Simulation summary

According to DFT-r2SCAN, Co₂Mn₂SbAs (space group P4̄m2, tetragonal) (1 + 1 superlattice) (remark: doubtful) has a total magnetic moment per atom of 1.01 μB/atom.
According to DFT-PBEsol, PtMnSe₂ (space group Pmma, orthorhombic) has a total magnetic moment per atom of 0.80 μB/atom.
At the AM05 level, Ni₂Pt₄CoFe (space group Pmmm, orthorhombic) (1 + 1 superlattice) shows a total magnetic moment per atom of 0.91 μB/atom.
At the DFT (LDA) level, Co₂Ru₄WMo (space group P6̄m2, hexagonal) (2 + 2 superlattice) shows a total magnetic moment per atom of 0.26 μB/atom.
According to DFT (LDA), Pt₂NiCoFe₄ (space group Pmmm, orthorhombic) (1 + 1 superlattice) has a total magnetic moment per atom of 1.59 μB/atom.
According to DFT-PBEsol, FeRuCo2Ni2 (space group Pm) (1 + 1 superlattice) has a total magnetic moment per atom of 1.12 μB/atom.
At the optB86b-vdW level, Ni2In-type NiMnGe shows a total magnetic moment per atom of 0.92 μB/atom.
At the DFT-PBE level, CuNiRh (space group P3m1, trigonal) shows a total magnetic moment per atom of 0.36 μB/atom.